## Ir atom dissolved interstitially in amorphous GeSe, charge state +1, ground-state site in each structural model, averaged over models
r2SCAN results
remark: this method missed its lab check; a learned potential made the glass
distance between Ir and the closest atom: 2.38 Å

## La2O3(0001) (hexagonal, hydroxylated, 10.0 OH/nm²), F atom (bonded to La of the surface; accepting 3 H bonds from O) of reacted XeF2 (split into Xe (with no bond to the surface) and 2 × F (on La)), adsorbate coverage of 0.83 per nm²
r²SCAN on r²SCAN+rVV10 geometries results
remark: one of several forms of this termination; the surface is metastable, as it has a lower form; other products may be lower; a little less sure, as it converged slowly
F Bader charge (core-hole state, incl. hole charge): -0.03 e
ΔN_Bader of the adsorbate (core-hole state minus ground state, overestimates charge transfer): 0.20

## Si-F bond breaking on halogen-etched silicon with H2O as the attacking species (Si(SiH3)3-F cluster, aq.), no added explicit water, 1 mol L⁻¹ etchant, direct reaction path bypassing any adduct
r²SCAN-D4/SMD//B3LYP-D4 results
remark: this method missed its lab check
largest free energy barrier at 25 °C measured from the reactants or any preceding minimum: 126.6 kJ mol⁻¹
log₁₀(k_TST/s⁻¹) per bond (pure H₂O, 25 °C): -9.4

## sigma-9 (114)[1-10] symmetric tilt grain boundary in bcc Mo containing Ga, segregation site: most open Mo, boundary area per solute atom = 0.84 nm²
r2SCAN results
remark: this method missed its lab check
energy change on moving the solute from a substitutional site in bulk Mo to the segregation site: -0.25 eV

## reaction Rh(CH2CHCHCH2)(Cp)* → Rh(Cp)* + CH2CHCHCH2* on Rh(111) precovered with 7.6 CO per nm², lateral cell area: 1.57 nm²
harmonic transition-state theory on r²SCAN+rVV10//rev-vdW-DF2 results
remark: the same calculation in rev-vdW-DF2 missed its lab check on clean surfaces' barriers; an adsorbate's ring lies on the surface, and has nearly left its metal; a lower path may have been missed; DFT didn't follow the whole path; the slab's lower magnetic state isn't used; may be too fast, as any rise to the separated fragments isn't counted
log10 of the forward rate coefficient in s⁻¹ at 200 °C: 1.0
log10 of the forward rate coefficient in s⁻¹ at 300 °C: 3.0
log10 of the forward rate coefficient in s⁻¹ at 400 °C: 4.5

## 4H-carborundum, Si–O complex (Si_C–O_i), quasi-cubic C site, spin moment 1 μB in charge state +1 and 0 μB in charge state 0
DD-r²SCAN + one-dimensional multiphonon theory with HSE06 coupling results
remark: one charge is never the lowest (negative U); other routes probably dominate; such values missed their lab check badly, and real capture can be far faster
electron capture cross section by direct multiphonon emission at 300 K for the defect in charge state +1: 1.1e-19 cm²

## zinc(II) oxide, Pd-for-Zn substitution, charge state +1, 3 unpaired electrons, free-carrier scattering neglected, defect concentration 1 × 10²⁰ cm⁻³
PBEsol (partly with r²SCAN force constants) + T-matrix and Boltzmann transport results
remark: the same calculation in r2SCAN missed its lab check on dopants that give free carriers; the defect's scattering is probably a little low; leaves out scattering by the defect's spin or reorientation
in-plane (⊥ c) lattice thermal conductivity at 300 K: 29.0 W/m-K
lattice thermal conductivity along the c axis at 300 K: 32.6 W/m-K

## alpha-quartz silicon dioxide in P3_221, #154, Ge–H complex (Ge_Si–H_i), N↑ − N↓ equivalent to 0 μB at q = +1 and 1 μB at q = 0
DD-r²SCAN results
remark: it has rearranged away from the named sites; one charge is never the lowest (negative U); such values missed their lab check
vertical transition energy for radiative electron capture, initial charge state +1: 0.96 eV
vertical absorption energy for exciting an electron from the defect at charge 0 to the conduction band: 7.40 eV
vertical PL energy, valence band hole captured by the defect at q = 0: 3.18 eV
vertical photoionization energy for hole emission from charge state +1: 9.62 eV

## pentatitanium trisilicide in P6_3/mcm, #193, Mg-for-Si substitution, element-rich limits at μ_i = μ_i(pure element) or where a vacancy formation energy reaches zero, other compounds neglected
PBEsol on r²SCAN geometries results
remark: not checked against measurements
solution energy of Mg under Ti-rich conditions, relative to bulk Mg: 1.50 eV
solution energy of Mg under Si-rich conditions, relative to bulk Mg: 3.74 eV

## monoclinic zirconium oxide in P2_1/c, #14, Ge-for-Zr substitution, neutral charge state, isotropic average
HSE06 (partly with r²SCAN force constants) + T-matrix and Boltzmann transport results
remark: the same calculation in r2SCAN missed its lab check; the host's anharmonic force constants fit less well than usual
threshold defect concentration (10% decrease in lattice thermal conductivity κ_lat, 300 K): 6.8e+19 per cm³

## the reaction MoCl4* → MoCl3* + Cl* on Si-terminated Mo3Si(110) precovered with 8.9 Si per nm², 1.35 nm² cell
harmonic transition-state theory on r²SCAN+rVV10//rev-vdW-DF2 results
remark: the same calculation in rev-vdW-DF2 missed its lab check on clean surfaces' barriers; no saddle was found on the path; may be too fast, as any rise to the separated fragments isn't counted
log10 of the forward rate coefficient in s⁻¹ at 200 °C: 12.5
log10 of the forward rate coefficient in s⁻¹ at 300 °C: 12.8
log10 of the forward rate coefficient in s⁻¹ at 400 °C: 12.9
log10 of the reactive sticking probability at 300 °C: 0.0

## β-ZrF4(100), ligand transfer F* + Ga(CH3)3 → CH3* + GaF(CH3)2, which hands CH3 to a top Zr atom (originally bonded to 6 F), 1.54 nm² cell
r²SCAN+rVV10 results
Bader atomic charge of the reacting zirconium atom in the transition-state structure: 2.77 e
Bader atomic charge of the reacting fluorine atom in the transition-state structure: -0.76 e
Bader atomic charge of the reacting gallium atom in the transition-state structure: 1.45 e
Bader atomic charge of the reacting carbon atom in the transition-state structure: -0.50 e

## bare TiN(100), one impact of a neutral 25 eV H atom, incident along the normal, on a line that passes 1.08 Å from N at the top and 1.12 Å from Ti 0.2 Å below the top, slab at 0 K
r²SCAN molecular dynamics results
remark: the slab is thin for this impact; one trajectory, not a mean; leaves out the loss to the electrons, which may be larger
max. H depth relative to the highest host atom (positive below, negative above): 7.55 Å

## gaseous Hf(NMe2)3(SMe)⁺, doublet, cation of: tris(dimethylamido)(methanethiolato)hafnium
ωB97X-D3(BJ) results
ZPVE: 7.757 eV

## SiO2/Si(110) stack, O atom (bonded to 2 Si at 1.61 to 1.62 Å with an angle of 138°; 2.2 Å from the defect's centre; 1.8 Å into the amorphous SiO2 from the interface) at a Si dangling bond (backed by two O and one Si) with added Cl (charge 0; 1.8 Å into the amorphous SiO2 from the interface) in a stack
PBEsol ΔSCF on HSE06 geometries results
remark: atoms' shifts narrowly missed their lab check; one small model of the interface
O 1s binding energy shift with respect to the same atom without the defect: 0.16 eV
O 1s binding-energy shift excluding final-state screening, vs. the same atom with no defect: 0.19 eV
final-state relaxation contribution to the O 1s BE shift vs. the same atom with no defect: -0.03 eV

## V_P close to the coherent In0.5Ga0.5As/InP(001) heterointerface, In0.5Ga0.5As strained to InP, in InP, 2.3 Å from interface 1, bonded to 4 In atoms
HISS results
remark: one site in one model; shallow levels aren't counted
q(E_F = E_VBM), In0.5Ga0.5As: 1 e
stable charge q at the In0.5Ga0.5As conduction-band edge Fermi level position: -1 e

## gallium(III) antimonide in F-43m, #216, Sb primary knock-on atom (PKA), PKA coordinated by 4 Ga, 144-atom supercell, 0 K, recoil direction [1 0.08 0.09], 55° from the direction to a bonded neighbor, impact parameter 1.6 Å with the Ga atom 4.8 Å ahead, single trajectory, PKA energy 13.1 eV
r2SCAN results
remark: not checked against measurements
highest potential energy of any trajectory frame, referenced to the ideal crystal: 10.95 eV

## F on O's site in amorphous InGaZnO4 of low density (4.75 g/cm³), at an O site originally bonded to Zn at 1.95 Å, Zn at 2.00 Å, Zn at 2.05 Å, In at 2.06 Å
HSE06 results
remark: a learned potential made the glass; not checked against measurements; one site in one model
Fermi level, counted upwards from the conduction band minimum, at which the ion takes two electrons and parts into a neutral O vacancy and a distant ion (charge +1): 0.55 eV

## polar Pca2₁ phase of Hf0.25Zr0.75O2 with 6.25 cat.% Si, unstressed, disorder represented by a single Zr23Hf7Si2O64 quasirandom cell
HSE06 results
remark: not checked against measurements; the polar phase is strongly distorted; a more distorted form of the stress-free polar phase is lower; uncertain, as one strain is very soft
Hill-averaged bulk modulus: 166 GPa
Hill-averaged shear modulus: 73 GPa

## (In, Y)-codoped AlN in the rocksalt structure (4.17% and 4.17% of cation sites, respectively), unstressed, disorder represented by a single Al44In2Y2N48 quasirandom cell
r²SCAN+rVV10 results
ECN of N: 5.8
average first-shell bond length of N: 2.046 Å

## Al2SiO5 in the amorphous state, reaction Si-O + H2 → Si-H + H-O of one molecule with one Si-O bond, one bond selected for low product energy, r = 1.61 Å, CN(attacked Si) = 4 O, CN(leaving O) = 1 Si + 1 Al, angle at the leaving atom 113°
PBE0-D3(BJ) on r²SCAN+rVV10 geometries results
remark: the same calculation in r2SCAN+rVV10 missed its lab check on reaction energies; a learned potential made the glass; other bonds change too; the search is unsure in glasses with a metal
reaction energy relative to the gas-phase molecule and the pristine glass (negative = exothermic): 0.31 eV

## alpha-Al2O3 in R-3c, interstitial Co, charge +1, spin 1, about S6 symmetry
DD-PBE0 on HSE06 geometries results
net unpaired spin on all aluminum atoms combined: -0.03 electrons
net unpaired spin on all cobalt atoms combined: 1.85 electrons
net unpaired spin on all oxygen atoms combined: 0.17 electrons

## initially clean Cu(100) after adsorption of 1.0 F atoms per nm², removal of one surface atom as Cu(g), A = 1.01 nm² per surface cell
r²SCAN+rVV10 results
remark: not checked against measurements; an upper bound
removal energy at the easiest site found, with any ligands taken from the surface: 4.52 eV

## CH3C(CH)OH* → CH3C(CH)O* + H* on Ir(100)
harmonic transition-state theory on rev-vdW-DF2 results
remark: this method missed its lab check on barriers
log10 of the forward rate coefficient in s⁻¹ at 200 °C: 10.3
log10 of the forward rate coefficient in s⁻¹ at 300 °C: 10.8
log10 of the forward rate coefficient in s⁻¹ at 400 °C: 11.2
base-10 logarithm of the per-site reverse rate constant in s⁻¹ at 300 °C and unit coverages: 3.5